r²SCAN+rVV10 run on BiS₃Ti (Pnma, orthorhombic) finished: closest Ti–S contact distance = 2.38 Å, closest Bi–S contact distance = 2.62 Å
DFT-r2SCAN run on Ir₅O₂₈Y₁₁ (P1, triclinic) finished: closest Ir–O contact distance = 1.92 Å, closest Y–O contact distance = 2.14 Å